Relaxed structures from a DFT study of these cases:
- C on O's site with added H near the interface of amorphous Al2O3 on amorphous InGaZn4O7
- C on O's site near the interface of amorphous Al2O3 on amorphous InGaZn4O7

They can include metastable forms and reference structures, such as a clean host or a free molecule. Learned potentials proposed many of the starting structures, and made any amorphous part.

A periodic cell (Al52CGa11HIn11O154Zn44, charge +7), relaxed in r2SCAN:
274
Lattice="11 0 0 0 11 0 0 0 25.5228" pbc="T T T"
O 2.21 0.339 0.072
Zn 0.594 1.409 0.051
O 5.528 3.913 0.106
Zn 3.544 4.327 0.065
O 0.355 9.576 0.202
Al 10.58 4.573 0.312
O 8.572 7.674 0.284
Ga 6.742 0.533 0.404
In 7.415 5.805 0.499
Zn 5.202 8.801 0.453
Zn 10.607 7.807 0.566
O 7.098 9.761 0.65
O 3.309 8.787 0.756
Zn 8.702 2.367 1.338
O 3.105 5.762 1.263
O 6.08 7.254 1.51
O 10.446 1.472 1.734
O 3.986 1.863 1.653
Zn 10.865 10.508 1.857
O 6.903 1.452 2.029
O 7.772 4.091 1.997
In 5.728 3.24 2.132
O 10.781 4.425 2.123
Zn 1.359 5.75 2.189
In 7.804 8.446 2.176
Zn 4.498 6.53 2.366
O 0.756 7.572 2.377
Zn 2.319 8.759 2.454
Ga 2.923 0.906 2.83
O 9.611 9.399 2.92
O 1.601 10.579 2.964
Zn 0.283 2.575 3.137
O 8.651 6.827 3.185
O 4.982 4.874 3.305
Zn 6.03 0.607 3.476
In 9.068 4.802 3.52
O 3.845 7.925 3.605
O 2.17 2.34 3.795
Zn 10.422 7.642 3.807
O 7.053 9.934 3.814
O 4.228 10.894 3.772
O 5.299 2.329 4.327
O 2.003 5.468 4.269
Ga 8.833 10.268 4.337
Zn 5.071 9.169 4.368
In 3.433 3.884 4.548
O 10.267 3.316 4.703
O 10.156 0.409 4.778
Zn 6.021 5.564 4.789
Zn 2.52 7.298 4.871
Zn 0.924 10.407 4.875
O 0.812 8.397 5.135
O 7.628 4.424 5.232
O 9.931 6.049 5.315
Zn 4.021 0.881 5.442
H 7.51 7.597 5.472
In 0.547 4.777 5.645
Zn 9.59 1.847 5.926
O 4.777 4.605 6.026
O 7.031 6.912 5.977
O 8.622 9.256 5.984
In 6.296 2.969 6.106
O 2.311 0.112 6.197
O 5.372 9.57 6.216
Ga 8.503 5.634 6.392
O 2.009 3.573 6.563
O 3.037 7.894 6.736
O 7.79 1.556 6.866
C 9.432 8.946 6.921
O 5.087 1.383 6.958
Zn 1.682 1.701 7.092
Zn 3.575 9.76 7.101
Zn 6.579 10.924 7.079
In 0.969 7.97 7.228
O 10.513 9.633 7.171
Zn 6.084 8.158 7.386
O 10.737 1.761 7.547
O 0.844 5.898 7.488
O 9.198 7.901 7.626
Zn 4.779 4.891 7.927
O 8.905 4.948 8.069
O 6.412 3.906 8.18
Ga 1.93 4.171 8.386
O 5.373 6.781 8.527
Zn 3.402 7.067 8.498
O 6.892 9.571 8.514
Zn 10.917 0.17 8.617
Zn 4.176 1.359 8.674
Zn 7.138 2.191 8.719
Zn 9.958 3.062 8.726
O 2.538 2.368 8.869
Zn 10.426 5.862 8.892
O 3.98 10.408 8.866
O 3.276 5.188 9.111
Zn 7.232 5.313 9.251
O 1.909 8.087 9.258
O 0.38 4.136 9.446
In 8.458 8.703 9.695
O 9.568 10.432 9.74
O 5.781 1.428 9.902
O 1.192 0.145 10.075
O 8.657 2.291 10.057
Zn 5.686 10.269 10.089
O 10.26 7.277 10.16
O 7.522 6.918 10.33
Zn 5.575 7.265 10.459
In 2.813 9.748 10.527
Ga 0.992 7.42 10.79
Ga 8.573 0.539 10.889
In 2.152 1.869 10.954
O 4.657 8.824 11.114
O 6.621 4.05 11.184
O 7.32 10.24 11.22
Ga 5.423 2.55 11.339
Zn 3.455 5.175 11.263
Zn 10.921 10.26 11.427
O 3.75 3.276 11.473
Ga 8.36 3.576 11.466
Zn 0.432 4.489 11.458
O 1.679 5.931 11.608
O 3.504 0.402 11.659
O 9.532 4.94 11.659
Zn 8.918 6.881 11.835
O 1.231 8.911 11.826
O 4.942 6.198 11.98
O 0.681 2.729 12.143
O 9.779 0.535 12.237
O 9.396 8.668 12.501
Zn 6.404 5.356 12.868
O 5.673 1.606 12.986
O 8.357 2.544 12.968
Zn 4.698 7.949 12.986
Zn 7.789 9.628 13.078
Ga 10.187 2.074 13.246
Al 4.132 0.574 13.289
O 8.008 6.263 13.596
Zn 0.033 8.57 13.562
Zn 9.681 5.38 13.904
O 2.979 7.612 13.853
Zn 4.25 3.364 14.041
O 6.363 8.386 14.035
O 3.217 1.736 14.121
Ga 6.977 2.331 14.202
Zn 1.585 2.702 14.177
O 2.634 4.501 14.182
O 0.252 6.686 14.2
O 4.225 10.034 14.218
O 6.126 4.054 14.302
Al 2.07 6.181 14.292
O 0.24 1.282 14.438
O 10.416 3.727 14.356
O 7.168 10.738 14.559
O 1.176 9.661 14.691
Al 2.82 9.036 14.897
Al 7.536 7.37 14.994
Al 5.749 9.825 15.236
Al 0.316 10.98 15.534
O 7.742 1.908 15.803
O 9.078 7.806 15.805
O 9.65 10.429 15.911
Al 8.075 0.199 16.004
O 4.251 5.686 15.991
O 4.526 3.241 16.129
Al 10.7 3.754 16.101
Al 5.838 4.796 16.07
O 1.763 6.065 16.081
Al 0.095 6.779 16.072
O 1.447 3.248 16.235
Al 2.929 4.389 16.201
O 6.719 6.402 16.167
O 5.291 0.175 16.522
O 10.046 5.413 16.504
O 3.155 8.563 16.53
O 6.404 8.923 16.644
O 0.891 0.485 17.032
O 7.341 4.179 16.961
O 0.309 8.264 17.046
Al 9.691 8.997 16.967
Al 4.792 1.791 17.121
O 9.799 2.858 17.24
Al 1.552 1.966 17.53
Al 8.52 5.362 17.527
Al 3.46 6.452 17.453
Al 7.901 2.556 17.562
O 7.685 0.035 17.74
Al 6.367 7.466 17.773
Al 1.921 8.723 17.791
O 3.235 1.557 17.94
O 3.021 4.712 17.957
Al 6.037 10.247 17.959
O 6.108 2.369 18.215
O 4.998 6.518 18.419
O 7.75 6.616 18.517
O 2.406 7.264 18.61
O 9.434 9.454 18.662
O 1.034 2.928 18.918
O 2.184 10.073 18.854
O 5.886 8.813 19.042
O 8.74 1.914 19.119
Al 10.152 3.078 19.11
O 9.132 4.583 19.07
O 5.05 0.145 19.296
Al 8.895 0.152 19.255
Al 3.29 0.378 19.266
Al 2.429 4.157 19.495
Al 5.686 3.127 19.738
Al 9.952 8.496 20.035
O 3.882 3.125 20.129
O 6.406 4.723 20.074
O 1.091 5.322 20.052
Al 8.128 5.619 20.122
Al 5.142 5.963 20.098
O 0.674 8.417 20.158
O 10.671 0.257 20.3
Al 1.968 6.992 20.317
Al 1.172 10.146 20.405
O 9.263 6.999 20.46
Al 4.955 8.694 20.564
O 7.717 10.804 20.576
O 3.514 5.646 20.66
O 2.439 0.427 20.834
Al 6.064 0.355 20.802
O 10.479 3.071 20.96
O 3.225 8.406 20.981
O 5.852 2.065 21.161
O 5.732 7.208 21.249
Al 0.493 4.431 21.418
O 9.483 9.195 21.631
Al 10.714 1.465 21.662
O 5.264 10.028 21.668
Al 4.215 2.633 21.856
O 8.309 5.529 22.009
O 2.097 3.813 22.055
O 1.752 6.692 22.165
Al 8.951 7.238 22.184
Al 8.368 10.497 22.249
O 1.003 9.959 22.413
O 9.214 1.127 22.515
Al 3.193 5.388 22.476
Al 2.348 0.319 22.615
Al 2.768 8.227 22.714
O 4.622 4.129 22.79
O 3.932 1.193 22.872
O 1.031 1.584 22.974
O 10.746 4.843 22.986
O 7.617 7.939 23.05
O 6.857 0.293 23.085
Al 5.893 7.329 23.103
Al 10.545 9.228 23.147
O 7.492 3.393 23.345
Al 8.934 4.55 23.289
O 4.06 6.984 23.316
O 10.351 7.466 23.301
Al 5.08 10.57 23.403
Al 7.885 1.694 23.507
O 3.246 9.886 23.559
Al 1.584 3.297 23.74
Al 0.75 6.378 23.728
Al 5.989 4.239 23.895
O 9.068 9.915 23.937
O 2.268 5.168 24.105
O 6.38 5.925 24.166
O 5.791 8.915 24.151
O 1.752 7.99 24.255
Al 7.786 8.861 24.598
O 2.931 2.757 24.778
O 0.325 3.204 25.049
O 5.09 0.399 25.117
O 8.984 4.734 25.078
Al 2.108 9.576 25.137
O 8.096 1.531 25.232
Zn 3.101 6.885 25.175
Al 3.653 1.362 25.476
O 0.32 6.11 25.513

A periodic cell (Al52CGa11HIn11O154Zn44, charge +7), relaxed in r2SCAN:
274
Lattice="11 0 0 0 11 0 0 0 25.5228" pbc="T T T"
O 0.346 6.079 0.021
O 2.232 0.325 0.121
Zn 0.604 1.367 0.104
O 5.452 3.755 0.098
Zn 3.528 4.302 0.063
Al 10.605 4.53 0.324
O 8.643 7.78 0.266
O 0.374 9.57 0.279
Ga 6.734 0.536 0.388
Zn 5.216 8.838 0.458
Zn 10.622 7.791 0.566
In 7.583 5.894 0.653
O 7.136 9.782 0.654
O 3.32 8.786 0.775
O 3.143 5.757 1.267
Zn 8.739 2.238 1.368
O 6.059 7.365 1.514
O 3.986 1.841 1.665
O 10.486 1.384 1.797
O 6.89 1.385 2.026
O 7.829 3.899 1.963
Zn 10.874 10.422 1.959
In 5.776 3.23 2.131
O 10.871 4.347 2.122
Zn 1.379 5.742 2.142
In 7.813 8.458 2.197
Zn 4.54 6.548 2.358
O 0.8 7.566 2.384
Zn 2.378 8.733 2.49
O 8.477 6.51 2.633
Ga 2.945 0.853 2.803
O 1.624 10.542 3.013
Zn 0.348 2.544 3.149
O 9.612 9.239 3.104
O 5.052 4.911 3.301
Zn 6.013 0.619 3.488
In 9.069 4.701 3.46
O 3.904 7.931 3.652
O 4.236 10.896 3.841
O 2.257 2.28 3.877
Zn 10.587 7.619 3.871
O 7.069 9.964 3.9
O 5.34 2.381 4.285
O 2.04 5.499 4.256
Zn 5.138 9.171 4.411
In 3.483 3.947 4.498
Ga 8.829 10.201 4.477
O 10.314 3.292 4.696
O 10.168 0.364 4.816
Zn 6.055 5.714 4.781
Zn 2.602 7.3 4.925
Zn 0.961 10.413 4.924
O 9.957 6.1 5.031
O 7.694 4.472 5.17
O 0.911 8.418 5.199
Zn 3.837 1.09 5.359
In 0.546 4.803 5.582
Zn 9.596 1.861 5.893
O 7.022 6.938 5.914
In 6.314 3.125 6.047
O 4.766 4.678 6.012
Ga 8.509 5.888 6.221
O 2.293 0.15 6.255
O 8.606 9.493 6.285
O 5.437 9.616 6.288
O 1.991 3.602 6.543
Zn 6.427 0.172 6.603
O 7.727 1.579 6.801
O 3.113 7.941 6.786
O 4.98 1.55 6.863
C 9.548 8.953 6.964
Zn 1.637 1.758 7.111
Zn 3.61 9.831 7.085
Zn 6.296 8.103 7.243
O 9.491 7.739 7.331
In 1.045 7.974 7.286
O 10.624 9.63 7.296
O 0.878 5.893 7.428
O 10.68 1.838 7.551
Zn 4.781 4.916 7.918
O 8.945 5.042 7.891
O 6.438 3.955 8.161
Ga 1.918 4.258 8.339
H 7.647 9.991 8.31
O 5.487 6.8 8.531
Zn 3.541 7.127 8.521
Zn 10.853 0.22 8.576
Zn 4.172 1.408 8.622
Zn 7.106 2.234 8.69
Zn 9.916 3.198 8.675
O 7.067 9.315 8.693
O 2.536 2.432 8.843
Zn 10.412 5.93 8.802
O 4.051 10.448 8.864
Zn 7.289 5.502 9
O 3.281 5.238 9.119
O 1.996 8.039 9.329
O 0.379 4.214 9.442
O 9.464 10.523 9.687
O 5.766 1.447 9.879
O 1.218 0.171 9.972
O 8.628 2.344 10.027
O 10.325 7.282 10.133
Zn 5.669 10.326 10.146
In 8.62 8.698 10.188
O 7.551 6.868 10.379
Zn 5.615 7.251 10.479
In 2.835 9.754 10.484
Ga 1.021 7.409 10.841
Ga 8.56 0.625 10.911
In 2.144 1.913 10.891
O 4.677 8.833 11.1
Ga 5.382 2.534 11.349
O 6.53 4.023 11.281
Zn 3.436 5.163 11.253
O 7.283 10.348 11.278
O 3.712 3.269 11.45
Ga 8.274 3.587 11.448
Zn 0.386 4.497 11.449
Zn 0.063 10.463 11.396
O 3.455 0.412 11.642
O 9.492 4.894 11.649
O 1.653 5.94 11.792
O 1.17 8.966 11.797
O 4.889 6.218 11.979
Zn 8.805 6.686 11.96
O 0.666 2.723 12.114
O 9.796 0.528 12.235
O 9.188 8.589 12.376
O 8.32 2.486 12.925
Zn 6.292 5.32 12.9
O 5.635 1.581 12.988
Zn 4.616 7.948 12.986
Zn 7.627 9.611 13.1
Ga 10.163 2.106 13.233
Al 4.096 0.564 13.273
Zn 10.887 8.605 13.456
O 7.89 6.229 13.685
O 2.872 7.611 13.794
Zn 1.586 2.692 14.139
Zn 4.242 3.318 14.115
O 2.65 4.496 14.128
Zn 9.532 5.371 14.097
Al 1.921 6.149 14.062
O 0.101 6.738 14.1
O 6.266 8.358 14.063
O 3.198 1.704 14.151
Ga 6.956 2.302 14.196
O 4.167 10.017 14.163
O 10.386 3.739 14.329
O 6.115 4.025 14.339
O 0.207 1.314 14.432
O 1.052 9.668 14.587
O 7.079 10.698 14.592
Al 2.707 9.055 14.809
Al 7.435 7.389 15.065
Al 5.631 9.798 15.28
Al 0.269 10.987 15.499
O 7.729 1.874 15.797
O 9.019 7.831 15.792
O 1.625 5.969 15.886
O 9.615 10.43 15.906
Al 8.019 0.158 16.012
Al 0.046 6.789 15.986
Al 10.702 3.75 16.075
Al 2.813 4.492 16.135
Al 5.808 4.753 16.113
O 4.229 5.702 16.072
O 1.435 3.234 16.2
O 4.529 3.247 16.158
O 6.702 6.362 16.243
O 9.972 5.416 16.421
O 3.109 8.753 16.44
O 5.261 0.15 16.546
O 6.354 8.871 16.656
O 0.898 0.463 16.985
O 7.331 4.148 16.978
O 0.304 8.234 17.004
Al 9.69 8.991 16.957
Al 4.785 1.783 17.135
O 9.801 2.861 17.216
Al 1.563 1.94 17.488
Al 8.497 5.347 17.528
Al 7.91 2.534 17.552
Al 3.587 6.308 17.64
Al 1.94 8.715 17.73
O 7.664 10.976 17.748
Al 6.388 7.435 17.836
O 2.946 4.669 17.942
O 3.231 1.541 17.95
Al 6.014 10.213 17.982
O 6.117 2.339 18.224
O 5.09 6.415 18.536
O 7.793 6.61 18.553
O 2.473 7.268 18.573
O 9.445 9.415 18.661
O 2.166 10.044 18.839
O 1.035 2.884 18.889
O 8.763 1.875 19.087
Al 10.165 3.051 19.09
O 9.153 4.559 19.051
O 5.872 8.771 19.067
O 5.046 0.118 19.304
Al 8.898 0.113 19.252
Al 3.284 0.335 19.254
Al 2.405 4.078 19.489
Al 5.712 3.101 19.748
O 1.131 5.299 20.048
Al 9.97 8.439 20.024
O 3.903 3.139 20.135
O 6.466 4.673 20.127
Al 8.177 5.575 20.148
O 0.694 8.374 20.139
Al 5.208 5.909 20.235
O 10.669 0.229 20.295
Al 2.011 6.978 20.317
Al 1.174 10.113 20.393
O 9.324 6.934 20.491
Al 4.972 8.655 20.611
O 7.711 10.785 20.566
O 3.546 5.661 20.701
Al 6.06 0.339 20.815
O 2.441 0.398 20.818
O 10.507 3.068 20.933
O 3.239 8.383 20.993
O 5.858 2.049 21.17
O 5.774 7.194 21.326
Al 0.506 4.433 21.424
Al 10.718 1.459 21.64
O 9.475 9.16 21.604
O 5.261 10.016 21.679
Al 4.234 2.646 21.878
O 8.309 5.512 22.041
O 2.111 3.796 22.06
O 1.761 6.679 22.178
Al 8.957 7.216 22.205
Al 8.386 10.501 22.231
O 1.026 9.909 22.382
O 9.206 1.143 22.477
Al 3.202 5.38 22.506
Al 2.359 0.302 22.598
Al 2.76 8.225 22.732
O 4.658 4.143 22.816
O 3.932 1.19 22.86
O 1.032 1.553 22.941
O 10.758 4.816 22.998
O 6.868 0.286 23.076
O 7.642 7.913 23.101
Al 10.556 9.201 23.102
Al 5.921 7.309 23.196
Al 8.936 4.549 23.335
O 10.37 7.447 23.305
O 7.503 3.393 23.393
O 4.07 6.981 23.352
Al 5.084 10.56 23.41
Al 7.896 1.689 23.509
O 3.24 9.885 23.57
Al 1.556 3.255 23.732
Al 0.767 6.36 23.752
O 9.11 9.933 23.895
Al 6.007 4.24 23.982
O 2.267 5.151 24.117
O 5.804 8.931 24.156
O 6.396 5.921 24.318
O 1.754 7.984 24.281
Al 7.829 8.901 24.605
O 2.887 2.729 24.782
O 0.287 3.139 25.035
O 5.085 0.389 25.109
O 9.018 4.766 25.105
O 8.13 1.483 25.225
Zn 3.138 6.891 25.192
Al 2.11 9.569 25.175
Al 3.663 1.368 25.482

A periodic cell (Al52CGa11HIn11O154Zn44, charge +7), relaxed in r2SCAN:
274
Lattice="11 0 0 0 11 0 0 0 25.5228" pbc="T T T"
O 0.341 6.085 0.007
O 2.217 0.315 0.07
Zn 0.606 1.385 0.072
O 5.475 3.801 0.107
Zn 3.533 4.291 0.07
O 8.601 7.738 0.25
O 0.356 9.555 0.196
Al 10.609 4.539 0.318
Ga 6.73 0.53 0.404
Zn 5.222 8.79 0.473
In 7.551 5.862 0.601
Zn 10.606 7.78 0.575
O 7.099 9.764 0.66
O 3.326 8.772 0.757
Zn 8.714 2.313 1.333
O 3.133 5.739 1.27
O 6.103 7.274 1.546
O 10.455 1.422 1.745
O 3.975 1.846 1.673
Zn 10.878 10.458 1.874
O 6.9 1.423 2.03
O 7.783 4.011 1.966
In 5.743 3.227 2.143
O 10.838 4.358 2.118
Zn 1.37 5.736 2.168
In 7.824 8.455 2.19
Zn 4.533 6.503 2.374
O 0.802 7.568 2.365
Zn 2.367 8.745 2.469
O 8.764 6.654 2.759
Ga 2.94 0.88 2.854
O 9.631 9.333 2.997
O 1.614 10.559 2.964
Zn 0.298 2.549 3.14
O 4.999 4.857 3.336
Zn 6.034 0.576 3.471
In 9.062 4.73 3.488
O 3.887 7.905 3.618
O 2.178 2.307 3.837
Zn 10.443 7.573 3.759
O 7.083 9.92 3.824
O 4.238 10.856 3.786
O 5.319 2.286 4.336
O 2.002 5.478 4.265
Zn 5.138 9.129 4.38
Ga 8.847 10.26 4.379
In 3.421 3.886 4.526
O 10.292 3.325 4.711
O 10.173 0.432 4.753
Zn 5.971 5.633 4.856
Zn 2.538 7.305 4.864
Zn 0.94 10.408 4.867
O 0.84 8.41 5.126
O 7.641 4.4 5.167
O 9.894 6.119 5.178
Zn 4.062 0.881 5.443
In 0.509 4.846 5.625
Zn 9.593 1.86 5.909
O 4.734 4.544 6.03
O 6.941 6.851 6.002
In 6.318 2.995 6.08
O 8.625 9.497 6.147
O 2.322 0.136 6.202
O 5.368 9.607 6.222
Ga 8.414 5.777 6.255
O 1.958 3.633 6.576
O 3.068 7.906 6.741
O 7.8 1.551 6.927
O 5.093 1.425 6.989
Zn 1.665 1.763 6.975
C 9.483 9.088 6.989
Zn 3.598 9.773 7.103
Zn 6.549 10.938 7.054
In 1.007 8.025 7.21
O 10.618 9.716 7.203
Zn 6.22 8.119 7.259
O 10.732 1.838 7.539
O 0.807 5.97 7.453
O 9.246 8.03 7.673
Zn 4.742 4.897 7.905
O 8.902 5.051 7.947
O 6.405 3.963 8.169
Ga 1.88 4.186 8.393
H 8.661 0.018 8.533
O 5.404 6.789 8.545
Zn 3.436 7.08 8.487
O 6.875 9.562 8.521
Zn 0.065 0.294 8.627
Zn 9.859 3.198 8.606
Zn 4.135 1.389 8.67
Zn 7.054 2.262 8.729
Zn 10.382 5.975 8.825
O 2.469 2.363 8.882
O 3.952 10.443 8.877
Zn 7.215 5.506 9.027
O 3.247 5.196 9.102
O 1.936 8.1 9.272
O 9.24 10.799 9.286
O 0.303 4.214 9.411
In 8.445 8.746 9.734
O 5.766 1.423 9.938
O 8.607 2.418 10.035
Zn 5.696 10.273 10.055
O 1.117 0.091 10.159
O 10.236 7.369 10.157
O 7.525 6.942 10.336
Zn 5.563 7.265 10.466
In 2.834 9.736 10.531
Ga 0.987 7.441 10.779
Ga 8.512 0.695 10.882
In 2.123 1.882 10.962
O 4.702 8.867 11.131
Zn 3.439 5.181 11.246
O 7.42 10.244 11.183
O 6.542 4.05 11.284
Ga 5.388 2.554 11.372
Zn 0.396 4.517 11.402
O 3.713 3.277 11.48
Ga 8.299 3.657 11.46
O 1.656 5.94 11.574
O 3.435 0.401 11.689
O 9.513 4.971 11.721
Zn 0.076 10.297 11.727
Zn 8.886 6.894 11.854
O 1.287 8.879 11.881
O 4.906 6.223 11.993
O 9.842 0.599 12.066
O 0.676 2.784 12.147
O 9.41 8.697 12.505
O 8.328 2.469 12.883
Zn 6.357 5.367 12.898
O 5.646 1.583 13.002
Zn 4.684 7.965 12.995
Zn 7.769 9.617 13.08
Ga 10.176 2.113 13.208
Al 4.106 0.565 13.304
O 7.989 6.273 13.612
Zn 10.988 8.483 13.639
Zn 9.659 5.366 13.927
O 2.981 7.594 13.884
O 6.361 8.389 14.038
Zn 4.25 3.341 14.075
O 3.202 1.722 14.155
Ga 6.979 2.311 14.19
Zn 1.572 2.685 14.184
O 2.634 4.48 14.209
O 0.261 6.632 14.243
O 4.218 10.023 14.215
O 0.24 1.205 14.313
O 6.132 4.036 14.323
Al 2.096 6.161 14.342
O 10.349 3.683 14.384
O 7.161 10.735 14.554
O 1.152 9.639 14.673
Al 2.806 9.038 14.898
Al 7.52 7.373 15.02
Al 5.739 9.819 15.25
Al 0.305 10.976 15.502
O 7.755 1.9 15.791
O 9.079 7.806 15.797
O 9.648 10.418 15.899
Al 8.073 0.189 16.003
O 4.25 5.655 16.025
O 4.524 3.216 16.145
Al 10.683 3.731 16.122
Al 5.845 4.774 16.091
O 1.78 6.039 16.125
Al 0.118 6.741 16.119
O 1.43 3.227 16.235
Al 2.928 4.353 16.226
O 6.707 6.388 16.18
O 5.3 0.158 16.531
O 10.046 5.392 16.526
O 3.153 8.621 16.53
O 6.42 8.907 16.646
O 0.888 0.495 16.986
O 7.35 4.161 16.976
Al 9.7 8.988 16.967
Al 4.792 1.768 17.14
O 0.316 8.245 17.053
O 9.794 2.829 17.258
Al 1.554 1.949 17.546
Al 3.475 6.38 17.513
Al 7.903 2.529 17.572
Al 8.525 5.339 17.558
O 7.694 0.032 17.739
Al 6.37 7.446 17.791
Al 1.935 8.713 17.797
O 3.235 1.535 17.952
O 3.023 4.658 17.989
Al 6.048 10.232 17.975
O 6.114 2.352 18.218
O 5.016 6.478 18.449
O 7.76 6.604 18.529
O 2.426 7.253 18.615
O 9.441 9.438 18.663
O 1.034 2.904 18.933
O 2.169 10.073 18.852
O 5.883 8.789 19.045
O 8.735 1.901 19.139
Al 10.153 3.059 19.133
O 9.141 4.568 19.09
O 5.064 0.134 19.306
Al 8.909 0.139 19.267
Al 3.299 0.355 19.281
Al 2.445 4.129 19.55
Al 5.709 3.101 19.75
Al 9.96 8.477 20.039
O 6.427 4.696 20.087
O 1.096 5.314 20.054
Al 8.139 5.603 20.149
Al 5.16 5.929 20.133
O 3.908 3.094 20.156
O 0.684 8.402 20.155
O 10.672 0.249 20.297
Al 1.975 6.979 20.327
Al 1.171 10.133 20.416
O 9.28 6.978 20.473
Al 4.97 8.659 20.582
O 7.722 10.772 20.571
O 3.523 5.611 20.669
Al 6.077 0.331 20.828
O 2.446 0.4 20.839
O 10.483 3.068 20.971
O 3.238 8.374 20.986
O 5.893 2.049 21.172
O 5.748 7.178 21.272
Al 0.487 4.439 21.427
O 9.496 9.179 21.632
Al 10.719 1.458 21.665
O 5.267 10.001 21.673
Al 4.271 2.616 21.883
O 2.091 3.811 22.048
O 8.307 5.526 22.03
O 1.765 6.675 22.173
Al 8.964 7.233 22.199
Al 8.38 10.487 22.246
O 1.004 9.949 22.413
O 9.209 1.125 22.499
Al 3.203 5.363 22.493
Al 2.358 0.302 22.619
Al 2.787 8.201 22.726
O 4.649 4.121 22.814
O 3.95 1.169 22.862
O 1.041 1.568 22.956
O 10.743 4.845 22.993
O 6.856 0.282 23.066
Al 5.916 7.296 23.145
O 7.623 7.934 23.054
Al 10.553 9.223 23.164
Al 8.932 4.551 23.317
O 4.078 6.956 23.329
O 10.366 7.46 23.314
O 7.499 3.393 23.373
Al 5.08 10.549 23.41
Al 7.882 1.687 23.501
O 3.251 9.864 23.557
Al 1.581 3.266 23.73
Al 0.762 6.364 23.743
O 9.071 9.926 23.923
Al 6.002 4.236 23.964
O 2.273 5.143 24.111
O 5.798 8.904 24.161
O 6.406 5.918 24.264
O 1.772 7.966 24.264
Al 7.786 8.88 24.593
O 2.914 2.722 24.773
O 0.313 3.165 25.027
O 5.084 0.383 25.115
O 9.013 4.736 25.098
Al 2.116 9.554 25.145
O 8.099 1.499 25.221
Zn 3.125 6.867 25.191
Al 3.656 1.35 25.495
